First-principles data

| Formula | Theory | Density [g/cm³] | Energy above competing phases [meV/atom] | Cohesive energy [eV/atom] | observed |
|---|---|---|---|---|---|
| cinnabar-type HgSe | r2SCAN+rVV10 | 8.89 | -157 | 1.98 | HgSe (F-43m): density = 8.26 g/cm³ (298 K), cohesive energy = 1.82 eV per atom (298 K) |